Simulation summary

An I atom (bonded to Si) of intact adsorbed SiI4 on CoSi2(111) (bare, Si-Co-Si termination) (surface coverage 0.91 nm⁻²) was studied in RPBE ΔSCF on r2SCAN+rVV10 geometries (remark: its lab check passed, but had no case like this; at best metastable, as a reacted form is lower; a charge-transfer final state, so the main line may lie higher), where its I 3d5/2 core-level binding energy relative to EF (calibrated against one experimental peak) equals 619.49 eV.

gaseous Fe(acac) (name: (acetylacetonato)iron) was studied in G0W0@ωB97X-D3(BJ)//ωB97X-D3(BJ) (remark: not checked against measurements; a ground state's spin is unsure), where its EB of occupied level 31 (numbered from the HOMO, degenerate levels grouped) equals 19.5 eV, its EB of occupied level 32 (numbered from the HOMO, degenerate levels grouped) equals 22.8 eV, its EB of occupied level 33 (numbered from the HOMO, degenerate levels grouped) equals 24.1 eV, its EB of occupied level 34 (numbered from the HOMO, degenerate levels grouped) equals 24.9 eV, its EB of occupied level 35 (numbered from the HOMO, degenerate levels grouped) equals 31.7 eV and its EB of occupied level 36 (numbered from the HOMO, degenerate levels grouped) equals 32.3 eV.

the reaction Si3H8* → SiH3SiH2* + SiH3* on Si-terminated IrSi(011) (axes b < a < c) precovered with 4.4 PF3 per nm² (lateral cell area: 1.57 nm²) was studied in harmonic transition-state theory on r2SCAN+rVV10//rev-vdW-DF2 (remark: the same calculation in rev-vdW-DF2 missed its lab check on clean surfaces' barriers; the surface itself rearranges; a bond is so stretched that an adsorbate may be little more than its pieces; an adsorbed state may be short-lived; further bonds break past the saddle), where its log10 of the reverse rate constant in s⁻¹ at 300 °C, per site at unit coverages equals -10.9.

A Ta atom (in Cl4Ta; bonded to 4 Cl, and to O of the surface) of the adsorbed product of the step O-H* + TaCl5 → O-TaCl4* + HCl on amorphous Ta2O5 with 4.7 OH per nm² (coverage 0.79 per nm²) was studied in PBEsol ΔSCF on r2SCAN+rVV10 geometries (remark: its lab check passed, but had no case like this; one small patch, and a learned potential made the glass; the surface is metastable, as it has a lower form; the product may have lower forms; less sure for a transition metal in a compound), where its Ta 4f7/2 CLS relative to the substrate component equals 0.30 eV.

Within r2SCAN on r2SCAN+rVV10 geometries, a C atom (in C4H10AlO; bonded to 3 H and Al) of the adsorbed product of the step AlMe2(OiPr) → AlMe(OiPr)* + Me* on clean β-Si3N4(0001) slab (surface coverage 0.67 nm⁻²) (remark: the surface is metastable, as it has a lower form; the product may have lower forms) is found to have an initial-state Bader charge of C (no core hole) of -0.73 e, an atoms-in-molecules (AIM) charge on C with the core vacancy present and its charge counted of -1.38 e and a Bader electrons gained by the adsorbate upon core-hole creation (overestimates the charge transfer) of 0.14.

Within LAK on r2SCAN geometries, a Zn atom (neighbours O at 1.92, 1.95, 1.98 and 2.09 Å; nearest metal Ga at 3.07 Å; 2.68 Å from the defect) at an O vacancy with one H 3.4 Å away (charge 0; as H on metal; the missing O was bonded to 1 In, 2 Ga and 1 Zn; the metals nearest to the vacant site are In at 1.8 Å, Zn at 2.0 Å, Ga at 2.5 Å, Ga at 3.2 Å and Ga at 3.3 Å) in amorphous phase of In-Ga-Zn-O with 1:2:1 cation stoichiometry (remark: a learned potential made the glass; this form is never the stable one in HSE06) is found to have an integrated s spin density within the atom's PAW sphere of 0.004 electrons, a p component of the local spin magnetization in the PAW sphere of 0.004 electrons and an on-site d spin population (PAW sphere) of 0.003 electrons.

TaC in Fm-3m (in tension along [110], other stresses relaxed) was studied in DFT-r2SCAN (remark: past the first instability in r2SCAN), where its Ta-C bond length (most elongated bond of this type) under a tensile strain of 40% equals 2.638 angstrom, its Ta-C bond length (most elongated bond of this type) under a tensile strain of 42.5% equals 2.669 angstrom and its Ta-C bond length (most elongated bond of this type) under a tensile strain of 45% equals 2.699 angstrom.

Within RPBE, substitutional Zn on the Al site at the Σ3 (112)[1-10] symmetric tilt grain boundary of CsCl-type RhAl (Γ = 1/0.87 atoms/nm²) (remark: not checked against measurements) is found to have a change in ideal work of separation per segregant atom, Rice-Wang thermodynamic model, segregant at its most favourable site on either fracture surface (negative if embrittling) of -0.16 eV.

An O atom (bonded to 3 Ga; 3.33 Å from the defect) at an O vacancy (charge +2; the missing O was bonded to 3 Ga; nearest metals Ga at 1.6 Å, Ga at 2.5 Å, Ga at 2.7 Å, Ga at 3.2 Å and Ga at 3.3 Å) in Ga2O3 with an amorphous structure was studied in HSE06 on r2SCAN geometries (remark: such values missed their lab check; a learned potential made the glass), where its ¹⁷O NMR quadrupolar coupling parameter C_Q equals 5.94 MHz.

titanium at the coherent interface between copper (111) and bilayer hexagonal BN (A = 0.66 nm² per solute, coincidence lattice of 1:1 surface meshes, azimuthal rotation 0°, BN strained by 0.7% and 0.7%) was studied in RPBE+D4 (remark: the same calculation in r2SCAN missed its lab check; an idealized interface, with no sites tried inside the BN; its dispersion energy is unsure; its electronic state is unsure), where its Rice-Wang embrittlement energy per solute atom, signed negative for embrittlers and positive for cohesion enhancers, solute ending up on the Cu fracture surface equals 0.07 eV.

the elementary step NH3* → NH2* + H* on Mo(321) precovered with 2.4 cyclopentadienyl groups per nm² (lateral cell area: 1.67 nm²) was studied in harmonic transition-state theory on optB88-vdW//rev-vdW-DF2 (remark: the same calculation in rev-vdW-DF2 missed its lab check on clean surfaces' barriers; the layer rearranges into a lower form than its reference; the layer has a lower arrangement that the search missed), where its log10 of the reverse rate constant in s⁻¹ at 300 °C, per site at unit coverages equals -5.4.

Within DFT-r2SCAN, Mn substituting for Ir at the coincidence interface of IrAl(110) with Ta-terminated WC-type TaN(0001) (A = 1.14 nm² per solute, coincidence lattice of 9:16 surface meshes, azimuthal rotation 5.9°, TaN strained by -0.4% and -4.2%) (remark: not checked against measurements; an idealized interface, with no sites tried inside the TaN; the host has moments that may be an artifact; the conductor would break within itself first) is found to have a free-surface segregation energy E_seg^FS (solute on the TaN fracture surface, referenced to a substitutional site in bulk IrAl, negative if bound) of 0.66 eV.

Within r2SCAN ΔSCF on r2SCAN+rVV10 geometries, a surface Zn atom (bonded to 3 S, and to O of the adsorbate; 0.3 Å below the adsorbate-free surface's top heavy atom; one of 2 alike) beside intact adsorbed MoO2Cl2 on bare zinc-blende ZnS(110) (surface coverage 0.82 nm⁻²) (remark: its lab check passed, but had no case like this) is found to have a Zn 2p3/2 CLS relative to the substrate component of -0.14 eV, an initial-state contribution to the Zn 2p3/2 core-level shift relative to the substrate peak of -0.40 eV and a screening component of the substrate-referenced zinc 2p3/2 binding-energy shift of 0.26 eV.

Within ωB97M-V/SMD//B3LYP-D4, the formation of H2O and SiH(OH)3 from H2O2 and SiH2(OH)2 in aqueous solution (1 M in pure H2O, no dissociation, no explicit solvent waters) (remark: checked against only a few measurements) is found to have a reaction free energy at 25 °C of -448.9 kJ mol⁻¹ and a change in electronic energy on reaction of -466.2 kJ mol⁻¹.

Ag in place of one Si atom 5.4 Å below the Si-terminated C49-TiSi2(021) surface (axes a < c < b) was studied in rev-vdW-DF2 (remark: the real surface would probably be partly covered by its own adatoms), where its signed vertical distance of Ag above the clean slab's top atoms equals -5.47 angstrom, its Ag displacement from the ideal lattice site equals 0.19 angstrom, its minimum Ag–Si interatomic distance equals 2.47 angstrom, its minimum Ag–Ti interatomic distance equals 2.67 angstrom, its Bader charge on Ag equals -0.77 e and its maximum atomic displacement d_max in the host equals 0.18 angstrom.

An N atom (in NH2; bonded to 2 H, and to 3 Ta of the surface) of the adsorbed product of the step NH3 → NH2* + H* (NH3 dissociates at a bond to H) on adsorbate-free Ta(110) (surface coverage 0.81 nm⁻²) was studied in RPBE ΔSCF on r2SCAN+rVV10 geometries (remark: the product may have lower forms), where its N 1s core-level binding energy relative to EF (calibrated against one experimental peak) equals 398.57 eV.

Within DD-PBE0 on HSE06 geometries, a S dopant on an O site in HfZrO4 in Pc, no. 7 (ferroelectric orthorhombic phase with alternating (001) planes of Hf and Zr, q = -1, S = 1/2, at the O site neighboring 1 Hf and 2 Zr at 2.11 Å on average, near-C1 symmetry) is found to have a total net spin on hafnium atoms of 0.10 electrons, a total net spin on oxygen atoms of 0.28 electrons, a total net spin on sulfur atoms of 0.01 electrons and a total net spin on zirconium atoms of 0.61 electrons.

Within DFT-HSE06, Er on Li's site in ferroelectric LiNbO3 in R3c (remark: the host's gap is unsure; 4f levels left out) is found to have a trap level Et − Ev (2+/1+) of 4.50 eV and a trap depth Ec − Et (2+/1+) of 0.63 eV.

Within r2SCAN molecular dynamics, one impact of a neutral 50 eV Ar atom on fluorinated (-111) facet of m-HfO2 carrying 18.3 F per nm² (incident at 75° from the normal, on a line that passes 0.66 Å from F 1.8 Å above the top and 1.29 Å from F 1.0 Å above the top, slab at 0 K) (remark: one trajectory, not a mean) is found to have an Ar projectile depth at deepest penetration (from the topmost host atom, positive downward) of -2.83 angstrom, a r_min(projectile–F) over the trajectory of 1.49 angstrom, a r_min(projectile–Hf) over the trajectory of 2.89 angstrom, an energy of the most energetic O recoil in the target of 1.98 eV, an energy of the most energetic Hf recoil in the target of 0.74 eV and an energy of the most energetic F recoil in the target of 16.18 eV.

Within r2SCAN+rVV10//rev-vdW-DF2, CH3OH* dissociation into CH3* and OH* on Cl-precovered Rh(211) (5.6 Cl/nm²) (lateral cell area: 1.07 nm²) (remark: not checked against measurements; the slab's lower magnetic state isn't used) is found to have a reaction energy at infinite separation of the adsorbed species of 0.17 eV.

Within optB88-vdW on rev-vdW-DF2 geometries, an ordered monolayer of the alkene C20H40 (Si-H* + R-CH=CH2 → Si-CH2CH2R*, R = octadecyl) on (110) face of Si with one Si–H bond per top-layer atom (remark: not checked against measurements; a small difference, which magnifies errors) is found to have a ΔE_rxn per additional molecule for a coverage change from 3.19 to 4.79 nm⁻² (exothermic if negative) of -3.5 eV.

An In atom (bonded to 5 O; 2.45 Å from the defect) at interstitial H (charge -1; as a hydroxyl; nearest metals In at 2.4 Å, In at 2.5 Å, Zn at 2.6 Å, Zn at 2.8 Å and In at 3.0 Å) in amorphous In-Zn-O with In:Zn = 1:3 was studied in DFT-r2SCAN (remark: not checked against measurements; a learned potential made the glass; it may ionize in a larger cell; metals trap two of the electrons, and in HSE06 such forms are almost never as stable as charge +1; without the cell's charged background, about 0.2 eV higher per unit of positive charge; with the core hole its sign may differ), where its In 1s binding energy shift without final-state effects, relative to the In average in the defect-free film equals -0.23 eV and its initial-state In 1s core-level binding energy shift relative to the same atom in the defect-free structure equals 0.12 eV.

Within RPBE on rescaled r2SCAN geometries, a free-standing 0.74 nm thick (10-11) film of VSi2 in P6222 (16 atomic layers, both faces Si-terminated and cut 0.60 Å above the next Si layer) (remark: functionals differ widely on its moments) is found to have a maximum atomic magnetic moment of 0.14 Bohr magnetons, a lowest signed atom-resolved magnetic moment (positive along the largest moment) of 0.00 Bohr magnetons and a sum of local magnetic moments per 20-atom cell of 0.40 Bohr magnetons.

Within r2SCAN on HSE06 geometries, the C–N complex (C_Si–N_C) in 4H-SiC (4H polytype, charge 0, spin 1/2, on the hexagonal site of C and the quasi-cubic site of Si, about Cs symmetry, nucleus: Si with 4 C at 1.87 to 1.90 Å, 2.66 Å from the atom with the most spin, mean of 2 alike) is found to have an atomic spin population (Voronoi partitioning) of 0.035 electrons.

Within r2SCAN+rVV10//rev-vdW-DF2, SiH3Cl* → SiH3* + Cl* on NbSi2(10-12), Si-terminated, 7.8 CH3 nm⁻² precoverage (lateral cell area: 1.53 nm²) (remark: the same calculation in rev-vdW-DF2 missed its lab check on clean surfaces' barriers; the surface itself rearranges; the layer rearranges into a higher form than its reference, and a lower one may exist; the barrier may be too high, as the path starts above the reactants' lowest state; may include a further rebuilding of the surface; the barrier may be too low, as DFT didn't follow the whole path) is found to have a reaction barrier measured from the adsorbed reactant of 0.94 eV and a reverse Ea relative to isolated adsorbed products of 1.30 eV.

Within ωB97M-V/SMD//B3LYP-D4, the aqueous cleavage of the Si-N bond of SiF3-NHSiH3 (a cluster model of silicon nitride) by HF2⁻ (6 further explicit waters, etchant at 1 mol/L, associative path) (remark: this method missed its lab check) is found to have an electronic energy of the fourth transition state relative to the separated reactants (Si-F forms) of -47.9 kJ/mol, a ΔE(INT4, adduct) vs. separated reactants of -118.3 kJ mol⁻¹, an electronic energy of the fifth transition state relative to the separated reactants (Si-N breaks and H transfer) of -76.8 kJ/mol and an electronic energy change from the isolated reactants to the product complex of -108.3 kJ mol⁻¹.

Within rev-vdW-DF2, an ordered monolayer of the carboxylic acid C13H26O2 (R-COOH → RCOO* + ½ H2, R = dodecyl) on uncoated θ-TaN(0001) whose outermost layer is Ta (2-molecule cell, 3.84 molecules/nm²) (remark: a carboxylate has bent over, and binds through its carbon too) is found to have a gauche defect count of the molecular tails of 0 per cell, an average number of molecule–surface bonds of 9 per molecule, a mean molecule–substrate oxygen–tantalum bond distance of 2.28 angstrom and a mean molecule–substrate carbon–tantalum bond distance of 2.47 angstrom.

A N dopant on an O site in B1 MgO (spin magnetic moments of 0 and 1 μB in charge states +3 and +2, respectively) was studied in DD-r2SCAN (remark: it has rearranged away from the named sites; a lower electronic state was found; one charge is never the lowest (negative U); one vibration describes it poorly; such values missed their lab check), where its dimensionless Huang–Rhys coupling constant S for the defect relaxing in charge state +3 from its charge +2 geometry equals 32, its ħω_eff, charge state q = +3, along the +3/+2 configuration coordinate equals 76 meV, its dimensionless Huang–Rhys coupling constant S for the defect relaxing in charge state +2 from its charge +3 geometry equals 110 and its ħω_eff, charge state q = +2, along the +3/+2 configuration coordinate equals 43 meV.

the AbA/CaC/BcB/CaC/AbA stacking of 5-layer MoSe2 (site order: bottom to top, uppercase = anion) was studied in DFT (LDA) (remark: not checked against measurements; the LDA lacks long-range dispersion), where its interlayer E_bind (per interface) equals 12.86 meV/Å^2.

A surface Ti atom (bonded to 5 N, and to Cl of the adsorbate; level with the adsorbate-free surface's top heavy atom; one of 5 alike) beside reacted WCl6 (split into Cl4W (on N and Ti) and 2 × Cl (on Ti)) on bare TiN(100) (coverage 0.86 per nm²) was studied in r2SCAN ΔSCF on r2SCAN+rVV10 geometries (remark: its lab check passed, but had no case like this; other products may be lower), where its Ti 2p3/2 CLS relative to the substrate component equals 0.28 eV, its initial-state contribution to the Ti 2p3/2 core-level shift relative to the substrate peak equals 0.38 eV and its screening component of the substrate-referenced titanium 2p3/2 binding-energy shift equals -0.10 eV.

An O vacancy (charge +2; 5.2 Å into the amorphous HfO2 from the interface; nearest its centre are O at 1.9 Å, O at 2.0 Å and O at 2.3 Å) in a stack of non-crystalline HfO2 on top of a single WS2 monolayer was studied in PBEsol on HSE06+D3(BJ) geometries (remark: atoms' shifts narrowly missed their lab check; one small model of the interface; includes a wider rearrangement of the stack), where its initial-state contribution to the defect-induced O 1s binding-energy shift of an atom 1.9 Å from the defect's center equals -0.23 eV, its initial-state contribution to the defect-induced O 1s binding-energy shift of an atom 2.0 Å from the defect's center equals 0.31 eV, its initial-state contribution to the defect-induced O 1s binding-energy shift of an atom 2.3 Å from the defect's center equals 0.73 eV, its initial-state contribution to the defect-induced Hf 4f binding-energy shift of an atom 2.3 Å from the defect's center equals 0.19 eV, its initial-state contribution to the defect-induced O 1s binding-energy shift of an atom 2.4 Å from the defect's center equals 0.93 eV and its initial-state ΔBE(Hf 4f) due to the defect (single atom, lower ΔBE of 2 site types 2.5 Å from defect center) equals 0.57 eV.

the reaction ScCp3* → Sc(cyclo[CCHCHCHCH])Cp2* + H* on Al/Sc-terminated Al3Sc(111) precovered with 6.9 CH3 per nm² (lateral cell area: 2.03 nm²) was studied in r2SCAN+rVV10//rev-vdW-DF2 (remark: the same calculation in rev-vdW-DF2 missed its lab check on clean surfaces' barriers; the surface itself rearranges; the layer rearranges into a higher form than its reference, and a lower one may exist; it binds differently on the clean surface), where its transition-state destabilisation relative to the clean surface, both energies referenced to the gas (positive = less stable) equals 1.05 eV.